Simulation summary

| crystal | space group | system | method | remark | result |
|---|---|---|---|---|---|
| ordered PbS<sub>0.5</sub>Te<sub>0.5</sub> | C2/m | (0 0 1)-oriented surface, 7.2-Å-thick slab | HSE06 | - | calculated minimum direct band gap 0.647 eV |
| ordered Si<sub>3.5</sub>Ge<sub>1.5</sub>C<sub>2</sub> | P1 | neutral vacant silicon site (VSi) (site 2 of 7), 28-atom supercell, referenced to the pure elements | PBEsol | - | ΔE<sub>f</sub> 0.28 eV |
| CsTeSe<sub>3</sub> | P2<sub>1</sub>/c | (0 0 1)-oriented surface, 19.6-Å-thick slab | LDA | doubtful: it includes the strain energy of another functional's geometry | surface energy per unit area 0.19 J/m² |
| PdAg<sub>15</sub> | P-6m2 | neutral interstitial palladium (Pd<sub>i</sub>), simulation box of 32 atoms | r²SCAN | - | maximum host-atom displacement Δr<sub>max</sub> 0.563 Å |